Computed values

Crystal, Symmetry, System, Theory, Remark, Result
EtSH adsorbed on bare amorphous Al2O3, -, "molecular adsorption, coverage 0.90 nm⁻²", r²SCAN+rVV10, "one small patch, and a learned potential made the glass; at best metastable, as a reacted form is lower in r2SCAN+rVV10", d_min(S_ads-Al_surf) 2.42 Å; largest change in sulfur-carbon bond length on adsorption 0.016 Å
SiF4 adsorbed on Si-terminated MnP-type RhSi(011) (axes b < a < c) precovered with 15.2 Si per nm², -, simulation cell of 1.58 nm² in the surface plane, rev-vdW-DF2, -, Bader charge on the adsorbate (net) -0.05 e; adsorption-induced work function shift Δφ -0.03 eV; largest harmonic frequency of the adsorbed species 985 cm^-1
MoSi2, I4/mmm, "cleavage through a sheet of Sb on Si sites in the (001) plane, C11b structure, 2.44 Sb per nm² or 1 per 4 primitive cells of the plane, neutral cell, cut between atomic planes 1.33 Å apart, with Si outermost on both sides", r²SCAN+rVV10 on r²SCAN geometries, not checked against measurements, "change in the work of rigid separation from the pure host value, per antimony atom -2.07 eV; rigid-block cohesive strength estimated at the separation of maximum traction in r2SCAN 32.4 GPa; estimated change in peak cohesive stress (σ_max − σ_max,pure)/σ_max,pure at the r2SCAN peak-traction opening -10.9 %"
monoclinic HfO2, P21/c, "copper–barium complex (Cu_i–Ba_Hf), ground-state structure at each charge state q", HSE06 hybrid DFT, the supercell may bias an open shell's anisotropy; not checked against measurements, "lowest eigenvalue of the elastic dipole tensor in charge state 0 (positive for lattice expansion) 27.2 eV; intermediate eigenvalue of the elastic dipole tensor in charge state 0 (positive for lattice expansion) 30.2 eV; elastic dipole tensor, max. principal value (q = 0, > 0 for expansion) 45.5 eV"
solid C3H6NSb (SMILES [CH3][Sb]([CH3])[C]#N), -, C2/c molecular crystal with 4 formula units in the primitive unit cell, r²SCAN-D4//rev-vdW-DF2, the same calculation in rev-vdW-DF2 missed its lab check on differences between like compounds; melting and decomposition are ignored, base-10 logarithm of the vapor pressure in Pa at 25 °C 0.8; base-10 logarithm of the vapor pressure in Pa at 75 °C 2.8; base-10 logarithm of the vapor pressure in Pa at 125 °C 4.3; T_sub(P_vap = 1 Torr) 329 K
non-crystalline In-Ga oxide of metal composition In:Ga = 3:1, -, "O atom (bonded to 2 In and 2 Ga; 3.67 Å from the defect) at interstitial H (charge +1; as a hydroxyl; nearest metals Ga at 2.5 Å, In at 2.6 Å, In at 2.9 Å, In at 3.0 Å and In at 3.1 Å)", r2SCAN meta-GGA, "not checked against measurements; a learned potential made the glass; without the cell's charged background, about 0.2 eV higher per unit of positive charge; with the core hole its sign may differ", "initial-state oxygen 1s core-electron binding energy minus its mean value in the film without defects 0.33 eV; ΔEB(O 1s, initial state) with respect to the same site in the defect-free cell 0.08 eV"
2H-AlN, -, "oxygen–lithium complex (O_N–Li_Al), charge +1, spin 1, about Cs symmetry, nucleus: Al with 4 N at 1.87 to 1.92 Å, 1.92 Å from the atom with the most spin, mean of 2 alike", DD-PBE0 on HSE06 geometries, -, quadrupole coupling constant CQ(²⁷Al) 6.25 MHz; Voronoi spin population of the atom 0.002 electrons
"amorphous mixed oxide of indium, gallium and zinc in the atomic proportions 1:4:1", -, "O atom (neighbours Ga at 1.85 Å (which has 4 O), Zn at 1.97 Å (4 O), Ga at 2.09 Å (5 O), In at 2.21 Å (5 O)), melt-quench model no. 5, without defects, 1 eV smearing, energy calibration from the experimental ZnO peak position", LAK with a full core hole on r²SCAN geometries, such values missed their lab check; a learned potential made the glass, oxygen K-edge XAS onset (0.25 Mb cross-section threshold) 532.78 eV; normalized first moment of the O K-edge XAS spectrum over 528–548 eV 538.76 eV; energy position of peak 1 of 2 in the O K-edge X-ray absorption near-edge structure 535.2 eV; O K-edge photoabsorption peak location (no. 2 of 2) 539.8 eV
alpha-GaN, -, "beryllium–beryllium complex (Be_Ga–Be_Ga), charge -1, spin 1/2, about Cs symmetry, nucleus: Ga with 4 N at 1.93 to 1.98 Å, 2.88 Å from the atom with the most spin", DD-PBE0 on HSE06 geometries, the isotropic part lacks core polarization, ⁶⁹Ga isotropic hyperfine coupling -7.11 MHz; axial hyperfine coupling constant b of ⁶⁹Ga (with A∥ = a + 2b) 0.27 MHz
pristine AlAs(001) c(4×4)β, -, "reaction Ga(C2H5)3(g) → Ga(C2H5)2* + C2H5* (dissociative adsorption) at the two atoms of one dimer (bare As and bare As), for the centre dimer of a block in a cell of 1.28 nm²", rev-vdW-DF2//r²SCAN+rVV10, not checked against measurements, "reactant adsorption energy (negative if bound) -0.74 eV; reaction energy ΔE, separated reactants → product, at the most favorable site found -1.42 eV"
non-crystalline In-Zn oxide of metal composition In:Zn = 1:3, -, "O atom (bonded to 1 In and 3 Zn; 3.51 Å from the defect) at interstitial H (charge +1; as a hydroxyl; nearest metals Zn at 2.4 Å, Zn at 2.4 Å, Zn at 2.6 Å, Zn at 2.6 Å and In at 2.6 Å)", LAK on r²SCAN geometries, such values missed their lab check; a learned potential made the glass, ¹⁷O QCC (C_Q) 2.16 MHz
the reaction (CH3)2NNH2* → N(CH3)2* + NH2* on Ru(0001) precovered with 2.5 acac per nm², -, "1.59 nm² cell, acac: acetylacetonate", harmonic transition-state theory on r²SCAN+rVV10//rev-vdW-DF2, "the same calculation in rev-vdW-DF2 missed its lab check on clean surfaces' barriers; may be too fast, as any rise to the separated fragments isn't counted", log10 kf(200 °C) in s⁻¹ 8.5; log10 kf(300 °C) in s⁻¹ 9.4; log10 kf(400 °C) in s⁻¹ 10.0
amorphous SiO2 with 4.1 OH per nm², -, "reaction O-H* + O-V(NMe2)3* → (O)2V(NMe2)2* + HNMe2 (later ligand exchange; following O-H* + V(NMe2)4 → O-V(NMe2)3* + HNMe2; the grafted V is bonded to one O of the surface), 1.45 nm² cell", ωB97M-V//r²SCAN+rVV10, not checked against measurements; one patch of a glass that a learned potential made, "E_rxn to fully separated products 0.65 eV; ΔE_rxn (separated products, best site found) 0.44 eV; ΔE(ads. products), pre-desorption reaction energy -0.05 eV; desorption energy E_des (gaseous product) 0.70 eV"
the aqueous oxidation of the Si-H bond of SiH(CH3)2-H (a cluster model of hydrogen-rich SiC or SiCO) by peracetic acid, -, "3 further explicit waters, etchant at 1 mol/L, one-step oxidation", LC-ωPBE-D3(BJ)/SMD//B3LYP-D4, "this method missed its lab check; the change with temperature is unreliable; B3LYP-D4 and ωB97M-V disagree, so the saddle may be misplaced", lg(k/s⁻¹) per bond from Eyring theory at 80 °C and c(etchant) = 1 mol/L -11.5
4H-SiC, P63mc, "As on Si's site next to interstitial C, in its lowest form at each charge", DD-r²SCAN, not checked against measurements, "relaxation volume ΔV_rel of the 0 charge state 13.8 Å^3; formation energy sensitivity to equibiaxial tensile strain in the (001) plane for the defect with charge 0, ∂E_form/∂ε -484 meV/%; dE_f/dε for uniaxial stress ∥ [100] (ε > 0 in tension, q = 0, min. over orientations) -270 meV/%; strain derivative of the defect formation energy for uniaxial stress along [100] (tensile strain positive), charge state 0, maximum over defect orientations -39 meV/%"
amorphous InGaZnO4 with 6.9 OH/nm², -, "band of the symmetric C-H stretch of CH3 bonded to Si (the higher in wavenumber of 2 such; one mode per cell) at the reacting site after the step O-H* + O-SiMe2(NMe2)* → (O)2SiMe2* + HNMe2 (earlier: SiMe2(NMe2)2 binds at O-H and loses NMe2 as HNMe2), lateral cell size 1.2 nm²", DFT (PBEsol), "not checked against measurements; one small patch, and a learned potential made the glass; the product may have lower forms; rough, from few k-points", in-plane infrared intensity Ix + Iy per cell 0.4 km/mol